Simulation summary

[phonons alone in r²SCAN, at 300 K] TbScGeSiH2 [Amm2, no. 38]: mean free path of electrons at 300 K in r2SCAN = 10.9 nm
[phonons alone in r²SCAN, at 300 K] Zr7B10S2 [P-3m1, no. 164]: mean free path of electrons at 300 K in r2SCAN = 29.3 nm
[phonons alone in r²SCAN, at 300 K] CaPt2AuB [P4/nmm]: mean free path of electrons at 300 K in r2SCAN = 15.1 nm
[phonons alone in r²SCAN, at 300 K] PaUTi [P-3m1]: mean free path of electrons at 300 K in r2SCAN = 5.6 nm